Ag(111) surface carrying 20.8 adsorbed chlorine atoms per nm², with no termination before adsorption, reaction Cl(g) → Cl(surface), 0.86 nm² cell; RPBE//r2SCAN+rVV10 (remark: r2SCAN+rVV10 missed its lab check; a rebuilt layer, which a real surface needn't reach); average reaction energy from zero to this coverage -2.10 eV
Cu(110) surface carrying 2.8 adsorbed nitrogen atoms per nm², with no termination before adsorption, reaction 1/2 N2(g) → N(surface), 0.72 nm² cell; rev-vdW-DF2//r2SCAN+rVV10 (remark: r2SCAN+rVV10 missed its lab check); average reaction energy from zero to this coverage 0.81 eV; interval-averaged reaction energy (coverage from 1.4/nm² to the current coverage) 0.70 eV
W(110) surface carrying 4.7 adsorbed oxygen atoms per nm², with no termination before adsorption, reaction 1/2 O2(g) → O(surface), 0.85 nm² cell; r2SCAN+rVV10 (remark: this method missed its lab check); average reaction energy from zero to this coverage -4.53 eV; interval-averaged reaction energy (coverage from 3.5/nm² to the current coverage) -4.45 eV
Ir(111) surface carrying 3.9 adsorbed bromine atoms per nm², with no termination before adsorption, reaction Br(g) → Br(surface), 0.76 nm² cell; r2SCAN+rVV10 (remark: this method missed its lab check); average reaction energy from zero to this coverage -3.19 eV
Rh(111) surface carrying 5.4 adsorbed hydrogen atoms per nm², with no termination before adsorption, reaction H(g) → H(surface), 0.75 nm² cell; RPBE//r2SCAN+rVV10 (remark: r2SCAN+rVV10 missed its lab check; its electronic state is in doubt; r2SCAN+rVV10's magnetism here may be an artefact); average reaction energy from zero to this coverage -2.65 eV
initially bare Al(110), after adsorbing 6.7 O per nm², reaction H2O(g) → O(surface) + H2(g), 0.90 nm² cell; rev-vdW-DF2//r2SCAN+rVV10 (remark: r2SCAN+rVV10 missed its lab check; a rebuilt layer, which a real surface needn't reach); average reaction energy from zero to this coverage -2.18 eV
otherwise clean, siloxane-terminated (0001) surface of α-quartz SiO2 at an adsorbed HCl coverage of 3.5 nm⁻², reaction HCl(g) → HCl(surface, split or whole), 1.44 nm² cell; HSE06//r2SCAN+rVV10 (remark: not checked against measurements; a rebuilt layer, which a real surface needn't reach); average reaction energy from zero to this coverage -0.52 eV; interval-averaged reaction energy (coverage from 2.8/nm² to the current coverage) -0.40 eV
Mo(110)-(2×1)-O (0.5 ML, threefold hollow sites) after adsorption of 10.7 F atoms/nm², reaction F(g) → F(surface), 1.12 nm² cell; r2SCAN+rVV10 (remark: this method missed its lab check; a rebuilt layer, which a real surface needn't reach); average reaction energy from zero to this coverage -4.58 eV
initially clean anatase TiO2(101) after adsorption of 3.4 HCl/nm², reaction HCl(g) → HCl(surface, split or whole), 1.16 nm² cell; rev-vdW-DF2//r2SCAN+rVV10 (remark: not checked against measurements); average reaction energy from zero to this coverage -1.02 eV; interval-averaged reaction energy (coverage from 2.6/nm² to the current coverage) -1.07 eV
initially bare MgO(100) after substitution of 2.8 O per nm², each by 2 F, reaction O(surface) + F2(g) → 2 F(surface) + 1/2 O2(g), 1.41 nm² cell; RPBE//r2SCAN+rVV10 (remark: not checked against measurements; a rebuilt layer, which a real surface needn't reach); average reaction energy from zero to this coverage -4.86 eV
a-HfO2 (6.7 OH/nm²) with 6.7 HF/nm² adsorbed, reaction HF(g) → HF(surface, split or whole), 1.20 nm² cell; HSE06//r2SCAN+rVV10 (remark: not checked against measurements; a rebuilt layer, which a real surface needn't reach; one patch of a glass that a learned potential made); average reaction energy from zero to this coverage -1.17 eV; interval-averaged reaction energy (coverage from 5.0/nm² to the current coverage) -1.12 eV
hydroxylated β-Ga2O3(010), with 5.8 terminal OH and 5.8 bridging OH per nm², after replacing 5.8 OH per nm² by F, reaction OH(surface) + HF(g) → F(surface) + H2O(g), 1.37 nm² cell; RPBE//r2SCAN+rVV10 (remark: not checked against measurements); average reaction energy from zero to this coverage -0.37 eV; interval-averaged reaction energy (coverage from 2.9/nm² to the current coverage) -0.26 eV
initially bare Ni(111), after adsorbing 4.8 H per nm², reaction H(g) → H(surface), 0.62 nm² cell; r2SCAN+rVV10 (remark: this method missed its lab check); average reaction energy from zero to this coverage -2.88 eV
Ru(0001) slab with a (2×2) O_hcp adlayer at ¼ ML and 23.8 added F adatoms per nm², reaction 1/2 F2(g) → F(surface), 1.01 nm² cell; rev-vdW-DF2//r2SCAN+rVV10 (remark: r2SCAN+rVV10 missed its lab check; a rebuilt layer, which a real surface needn't reach); average reaction energy from zero to this coverage -2.34 eV; interval-averaged reaction energy (coverage from 15.9/nm² to the current coverage) -2.31 eV
initially bare Si0.5Ge0.5(100), with buckled dimers (p(2×2)), after adsorbing 6.5 Br per nm², reaction HBr(g) → Br(surface) + 1/2 H2(g), 1.23 nm² cell; rev-vdW-DF2//r2SCAN+rVV10 (remark: r2SCAN+rVV10 missed its lab check on metals; one random arrangement of the alloy); average reaction energy from zero to this coverage -1.50 eV
H-terminated Si(110) (one H per top Si atom) with 1.6 HF per nm² adsorbed, reaction HF(g) → HF(surface, split or whole), 1.25 nm² cell; RPBE//r2SCAN+rVV10 (remark: r2SCAN+rVV10 missed its lab check on metals; a rebuilt layer, which a real surface needn't reach); average reaction energy from zero to this coverage -0.63 eV; interval-averaged reaction energy (coverage from 0.8/nm² to the current coverage) -0.86 eV
initially clean Ge(100)-p(2×2) with buckled dimers after adsorption of 4.7 HBr molecules per nm², reaction HBr(g) → HBr(surface, split or whole), 1.28 nm² cell; r2SCAN+rVV10 (remark: this method missed its lab check on metals; a rebuilt layer, which a real surface needn't reach); average reaction energy from zero to this coverage -1.67 eV; interval-averaged reaction energy (coverage from 3.1/nm² to the current coverage) -0.63 eV
initially clean monoclinic ZrO2(-111) with 5.3 O per nm² each replaced by 2 Br, reaction O(surface) + Br2(g) → 2 Br(surface) + 1/2 O2(g), 1.33 nm² cell; r2SCAN+rVV10 (remark: not checked against measurements; a rebuilt layer, which a real surface needn't reach); average reaction energy from zero to this coverage 0.40 eV
initially bare Pd(110), after adsorbing 2.3 Cl per nm², reaction HCl(g) → Cl(surface) + 1/2 H2(g), 0.86 nm² cell; r2SCAN+rVV10 (remark: this method missed its lab check; its electronic state is in doubt; r2SCAN+rVV10's magnetism here may be an artefact); average reaction energy from zero to this coverage -1.23 eV
initially bare NiAl(110), after adsorbing 4.3 S per nm², reaction S(g) → S(surface), 0.92 nm² cell; r2SCAN+rVV10 (remark: this method missed its lab check); average reaction energy from zero to this coverage -5.04 eV
HF/a-InGaZnO4 (coverage 12.0 nm⁻², clean starting surface), reaction HF(g) → HF(surface, split or whole), 1.16 nm² cell; RPBE//r2SCAN+rVV10 (remark: not checked against measurements; a rebuilt layer, which a real surface needn't reach; one patch of a glass that a learned potential made); average reaction energy from zero to this coverage -0.84 eV; interval-averaged reaction energy (coverage from 7.7/nm² to the current coverage) -0.62 eV
initially bare AlN(10-10), after replacing 2.2 N per nm² by 3 Cl each, reaction N(surface) + 3/2 Cl2(g) → 3 Cl(surface) + 1/2 N2(g), 0.93 nm² cell; RPBE//r2SCAN+rVV10 (remark: not checked against measurements); average reaction energy from zero to this coverage -5.85 eV
S-adsorbed RuAl(110) (θ = 4.0 S/nm², initially adsorbate-free surface), reaction 1/2 S2(g) → S(surface), 1.00 nm² cell; rev-vdW-DF2//r2SCAN+rVV10 (remark: r2SCAN+rVV10 missed its lab check; r2SCAN+rVV10's magnetism here may be an artefact); average reaction energy from zero to this coverage -3.00 eV; interval-averaged reaction energy (coverage from 1.0/nm² to the current coverage) -3.04 eV
Br-adsorbed TiN(100) (θ = 8.4 Br/nm², initially adsorbate-free surface), reaction HBr(g) → Br(surface) + 1/2 H2(g), 0.71 nm² cell; r2SCAN+rVV10 (remark: not checked against measurements); average reaction energy from zero to this coverage -1.37 eV